Simulation summary

A Bi-for-Se substitution in TaSeTe (space group R3m, #160) (with 25% bismuth) was studied in r²SCAN+rVV10, where its density of states N(E) averaged over approximately EF ± 0.4 eV equals 0.653 states/eV per atom. YSc2InN4 (space group P2/m, #10) was studied in PBEsol, where its unit-cell edge length a equals 5.623 Å, its lattice constant b equals 3.275 Å and its unit-cell parameter c equals 5.692 Å. Th2Al5Pt (space group Amm2, #38) was studied in MACE-MPA-0 (machine-learned potential) (remark: doubtful: the cell and its end members may not have kept one structure), where its mixing enthalpy with respect to P63/mmc ThPt3 and P63/mmc ThAl3 equals -78.44 meV per atom. The (11-20) surface plane of CdSiCTe (space group R3m, #160) (3.9-Å-thick slab) was studied in LDA, where its ionization potential (IP) equals 5.6 eV. Ba3SrCa2Mo2O12 (space group P-4m2, #115) was studied in r2SCAN (remark: doubtful: the cell and its end members may not have kept one structure), where its mixing enthalpy with respect to Fm-3m Ba2CaMoO6 and Fm-3m Sr2CaMoO6 equals 1.257 meV per atom. Within LDA, a nanosheet of InGaSe2 (space group P-3m1, #164) (2-layer-thick film) is found to have an ionization potential (IP) of 5.7 eV. Within PET-OMAD-S (machine-learned potential), Sn7Si (space group I-42m) (remark: doubtful: the cell and its end members may not have kept one structure) is found to have an enthalpy of mixing ΔH_mix with respect to pure I41/amd tin and I41/amd silicon of 55.17 meV per atom. Within r2SCAN, the (110) surface plane of CoCuAl (space group F-43m, #216) (5.9-Å-thick slab) (remark: doubtful: it includes the strain energy of another functional's geometry) is found to have a surface energy of 1.1 J/m^2. Bi substituting for Si (next to 1 Mo, 2 Nb, 9 Si and 2 Ti) in TiNb2MoSi8 (space group C222) (12.5% Bi) was studied in PBE, where its density of states N(E) averaged over approximately EF ± 0.4 eV equals 0.382 states/eV per atom. The (110) surface of CoAuAgGa (space group P4mm) (4.1 Å film) was studied in vdW-DF-C09, where its density of states N(E) averaged over approximately EF ± 0.2 eV equals 0.964 states/eV per atom. Within PBEsol, LiAuAsCl (space group Pmmn, #59) is found to have a unit-cell edge length a of 4.757 Å, a lattice constant b of 4.761 Å, a unit-cell parameter c of 6.958 Å, a ρ of 6.623 g/cm³, a mean distance to the closest neighbouring atom of 2.478 Å and a minimum interatomic distance of 2.408 Å. Within rev-vdW-DF2, a nanosheet of VCrO2Cl2 (space group Pmm2, #25) (1 layer thick) is found to have a formation enthalpy of -1.8 eV/atom. Within PBE, the (110) surface plane of LiPd2Cu (space group Fm-3m, #225) (6.4-Å-thick slab) (remark: doubtful) is found to have a density of states N(E) averaged over approximately EF ± 0.2 eV of 0.546 states/eV per atom. Within r2SCAN, the (100) surface plane of sodium orthovanadate (space group I-42m, #121) (10.0-Å-thick slab) is found to have an electron affinity (EA) of 2.3 eV. V2N (space group I41/amd) was studied in PBEsol, where its volume equals 10 Å3/atom. Within r²SCAN+rVV10, V2MoO8 (space group Cm, #8) is found to have a me* of 1.33 m_0. Within HSE06, Sc3AlGa4S12 (space group R3, #146) (remark: doubtful: it includes the strain energy of another functional's geometry) is found to have a mixing enthalpy with respect to R3c ScGaS3 and R3c AlGaS3 of 6.641 meV per atom. The (110) surface plane of CsCl-type SiCo (space group Pm-3m, #221) (17.7-Å-thick slab) was studied in r2SCAN, where its density of states N(E) averaged over approximately EF ± 0.2 eV equals 0.230 states/eV per atom, its spin polarization near the Fermi level equals 19.16 % and its largest on-site spin moment equals 0.968 μ_B. A neutral vacant Ru site (site 1 of 2) in TiRu2NbO8 (space group Cmm2, #35) (24-atom simulation cell, with respect to the elemental phases) was studied in PET-OMat-S (machine-learned potential), where its ΔEf equals 3.0 eV. Within vdW-DF-cx, the (110) surface of SnPbS2 (space group P4/mmm) (5.9 Å film) is found to have an ionization potential (IP) of 4.4 eV. Within PBEsol, the (11-20) surface plane of NiAs-type titanium arsenide (3.6-Å-thick slab) is found to have a density of states N(E) averaged over approximately EF ± 0.4 eV of 0.689 states/eV per atom. Within PBEsol, a P-for-C substitution (next to 4 Si) in SnSi3C2Ge2 (space group R3m, #160) (with 12.5% phosphorus) is found to have a density of states N(E) averaged over approximately EF ± 0.4 eV of 0.129 states/eV per atom. A Ta-for-Hf substitution in D023 hafnium trialuminide (1 out of 10) was studied in r2SCAN, where its substitution energy equals 0.7 eV. ScSbSeTe2 (space group Cm, #8) was studied in PBE+D3(BJ), where its average spacing between adjacent layers equals 9.857 Å. Within PBE, the (110) surface plane of B2 potassium chloride (space group Pm-3m, #221) (8.1-Å-thick slab) is found to have a surface energy of 0.2 J/m^2. Measurements on KCl (Fm-3m) find a mean surface energy of 0.11 J/m² (298 K). The (111) surface plane of NiTi2 (space group Fm-3m, #225) (13.3-Å-thick slab) was studied in PBEsol, where its work function Φ equals 3.0 eV. The (110) surface plane of TiTaRu2 (space group P4/mmm, #123) (8.7-Å-thick slab) was studied in r²SCAN+rVV10, where its density of states N(E) averaged over approximately EF ± 0.2 eV equals 0.614 states/eV per atom. A neutral Sc interstitial in Sc2SeTe2 (space group P-6m2) (35-atom cell, from the pure elements) was studied in LDA (remark: doubtful: it includes the strain energy of another functional's geometry), where its ΔEf equals -1.1 eV. Ge2Si5C (space group I-4) was studied in HSE06@PBE, where its computed VBM–CBM gap equals 0.8 eV. Within PBE, Li4Zn4As3P (space group P-43m, #215) is found to have a me* of 0.06 m_0. Neutral Sn on the Si site in Sn3SiGe4 (space group P3m1, #156) (32-atom simulation cell, with respect to the elemental phases) was studied in optB88-vdW (remark: doubtful: it includes the strain energy of another functional's geometry), where its ΔEf equals 0.2 eV. Within PBE, the (110) surface of Heusler Co2MnGa (space group Fm-3m) (6.1 Å film) is found to have a mean distance to the closest neighbouring atom of 2.421 Å, a slab thickness d between the centres of the outermost atoms of 4.327 Å and a minimum interatomic distance of 2.370 Å.